Simulation summary

With PET-OMat-S (machine-learned potential), we obtain for CsNiCl3 in P63/mmc an E_form of -1.39 eV/atom.